r2SCAN run on Al7BN8 (Cm), Ar interstitial (Ar_i), ordered phase of the alloy finished: QTAIM charge of the Ar atom with the defect in the 0 charge state = -0.20 e, QTAIM charge of the Ar atom with the defect in the -1 charge state = -0.16 e, QTAIM charge of the Ar atom with the defect in the -2 charge state = -0.18 e